{"compound": "Ba4SeS5", "space_group": "Cm", "method": "DFT (PBEsol)", "static relative permittivity": 19.6}
{"compound": "monoclinic BaAgAuF6", "space_group": "C2", "method": "DFT (PBEsol)", "remark": "doubtful", "static relative permittivity": 12.7}
{"compound": "Li5PS", "space_group": "P4/mmm", "system": "+0.8% uniaxial strain along [001]", "method": "DFT (PBEsol)", "static relative permittivity": 14.6}
{"compound": "orthorhombic Mg2C3", "space_group": "Pnnm", "system": "-1.2% (001) biaxial strain", "method": "DFT (LDA)", "static relative permittivity": 10.3}
{"compound": "SrCa5Se6", "space_group": "C2/m", "method": "DFT (PBEsol)", "static relative permittivity": 12.1}
{"compound": "BaSrSn2N4", "space_group": "I-4", "method": "DFT (PBEsol)", "remark": "doubtful", "static relative permittivity": 17.1}
{"compound": "Pb2H2O2ClBr", "space_group": "P3m1", "method": "DFT (PBEsol)", "static relative permittivity": 17.6}
{"compound": "rhombohedral ordered Sc0.2In0.6Al0.2N", "space_group": "R3m", "method": "r2SCAN+D3(BJ)", "remark": "doubtful", "static relative permittivity": 11.9}